Calculated properties

* C3H12AlN (R3m), at 3 GPa: r²SCAN+D3(BJ) computed Eg (direct) 5.982 eV
* SbCl3 (Ama2, #40): DD-RSH-CAM computed Eg (direct) 5.164 eV
* Sc4In3N7 (I4/mmm, #139): HSE06 computed Eg (direct) 1.672 eV, optical transition energy (median) 6.340 eV
* In2Ga3Al2As7 (R3m, #160), keeping the In2Ga3Al2P7 lattice: HSE06 computed Eg (direct) 1.599 eV
* SnSi5 (Fmm2): GW (G0W0 from r²SCAN) computed Eg (direct) 0.587 eV
* K5PtAgO2 (P4/mmm): sX-LDA computed Eg (direct) 0.788 eV
* α-NbO2 (I41/a): vdW-DF3-opt2 computed Eg (direct) 0.564 eV
* CdSn2O3 (P4mm, #99): M06-SX computed Eg (direct) 1.418 eV
* Ca2SrUO6 (R-3): r2SCAN computed Eg (direct) 2.536 eV
* BaZn2Si2O7 (Cmcm), +4.5% shear strain between [100] and [001]: PBEsol computed Eg (direct) 3.528 eV
* CsPbBr3 (R-3c, #167): evGW0@r²SCAN computed Eg (direct) 3.461 eV
* C10H4Br2N4S4 (P2_1/c, #14): TM computed Eg (direct) 1.235 eV
* In2Al4P3Sb3 (P3m1): HSE06 computed Eg (direct) 0.280 eV
* Al6Se5S (P3m1), at 2 GPa: revPBE0 computed Eg (direct) 3.858 eV
* C10H8I2F2N2Pt (P-1, #2), at a pressure of 0.5 GPa: HSE06+D3(BJ) computed Eg (direct) 3.081 eV
* SrLi6F8 (R-3, #148): HSEsol computed Eg (direct) 9.662 eV